Simulation summary

compound & space group & system & method & remark & result \\
\hline
PdFeZr₂Sb₂ & I-42d & conduction-band electrons & HSE06+SOC & - & highest power factor over relaxation time (300 K) 6.8 ×10¹⁰ W/(m K² s); highest power factor over relaxation time (600 K) 20 ×10¹⁰ W/(m K² s); highest power factor over relaxation time (900 K) 40 ×10¹⁰ W/(m K² s) \\
TlBF₄ & Pnma & p-type transport & HSE06+SOC & The holes are so heavy that they may hop rather than move in bands, which the calculation assumes & highest power factor over relaxation time (300 K) 13 ×10¹⁰ W/(m K² s); highest power factor over relaxation time (600 K) 23 ×10¹⁰ W/(m K² s); highest power factor over relaxation time (900 K) 27 ×10¹⁰ W/(m K² s) \\
quartz-type GaAsO₄ & - & conduction-band electrons & r²SCAN+SOC & - & highest power factor over relaxation time (300 K) 2.7 ×10¹⁰ W/(m K² s); highest power factor over relaxation time (600 K) 7.6 ×10¹⁰ W/(m K² s); highest power factor over relaxation time (900 K) 13 ×10¹⁰ W/(m K² s) \\
CeHf3O8 & P-1 & holes & HSE06+SOC & - & highest power factor over relaxation time (300 K) 10 ×10¹⁰ W/(m K² s); highest power factor over relaxation time (600 K) 14 ×10¹⁰ W/(m K² s); highest power factor over relaxation time (900 K) 16 ×10¹⁰ W/(m K² s) \\
NaCl-type CaTe & - & conduction-band electrons & HSE06+SOC & - & highest power factor over relaxation time (300 K) 10 ×10¹⁰ W/(m K² s); highest power factor over relaxation time (600 K) 28 ×10¹⁰ W/(m K² s); highest power factor over relaxation time (900 K) 50 ×10¹⁰ W/(m K² s) \\
SiAsSe & Pnna & conduction-band electrons & r²SCAN+SOC & - & highest power factor over relaxation time (300 K) 19 ×10¹⁰ W/(m K² s); highest power factor over relaxation time (600 K) 30 ×10¹⁰ W/(m K² s); highest power factor over relaxation time (900 K) 42 ×10¹⁰ W/(m K² s) \\
monoclinic K₂TeCl₆ & - & p-type transport & r²SCAN+SOC & - & highest power factor over relaxation time (300 K) 11 ×10¹⁰ W/(m K² s); highest power factor over relaxation time (600 K) 14 ×10¹⁰ W/(m K² s); highest power factor over relaxation time (900 K) 14 ×10¹⁰ W/(m K² s) \\
ordered Mg₀.₅Cd₀.₅Te₀.₇₅Se₀.₂₅ & C2 & conduction-band electrons & HSE06+SOC & - & highest power factor over relaxation time (300 K) 1.6 ×10¹⁰ W/(m K² s); highest power factor over relaxation time (600 K) 4.4 ×10¹⁰ W/(m K² s); highest power factor over relaxation time (900 K) 7.8 ×10¹⁰ W/(m K² s) \\
Cu₃PS₄ & I-42m & conduction-band electrons & r²SCAN+SOC & The undoped crystal's own electrons and holes change the coefficient by 10 μV/K or more up to 10¹⁸ per cm³ at 900 K, and the second set's often at heavier doping and lower temperature too. Those values hang on the gap, and on giving electrons and holes the same relaxation time. r2SCAN usually makes a gap too narrow. HSE06 gives these bands a gap of 2.11 eV & highest power factor over relaxation time (with a coefficient of at least 100 microvolt per K, 300 K) 6.8 ×10¹⁰ W/(m K² s) \\
ZrPbO₃ & Imma & p-type transport & r²SCAN+SOC & - & highest power factor over relaxation time (300 K) 9.8 ×10¹⁰ W/(m K² s); highest power factor over relaxation time (600 K) 28 ×10¹⁰ W/(m K² s); highest power factor over relaxation time (900 K) 43 ×10¹⁰ W/(m K² s) \\
W₂Sr₃O₉ & C2/c & p-type transport & r²SCAN+SOC & - & highest power factor over relaxation time (300 K) 12 ×10¹⁰ W/(m K² s); highest power factor over relaxation time (600 K) 19 ×10¹⁰ W/(m K² s); highest power factor over relaxation time (900 K) 21 ×10¹⁰ W/(m K² s) \\
BiLa₃Te₃ & R-3 & conduction-band electrons & r²SCAN+SOC & The undoped crystal's own electrons and holes change the coefficient by 10 μV/K or more up to 10¹⁹ per cm³ at 600 K and up to 10²⁰ at 900 K, and the second set's often at heavier doping and lower temperature too. Those values hang on the gap, and on giving electrons and holes the same relaxation time. r2SCAN usually makes a gap too narrow. HSE06 gives these bands a gap of 0.49 eV & highest power factor over relaxation time (300 K) 5.0 ×10¹⁰ W/(m K² s); highest power factor over relaxation time (600 K) 14 ×10¹⁰ W/(m K² s); highest power factor over relaxation time (900 K) 20 ×10¹⁰ W/(m K² s) \\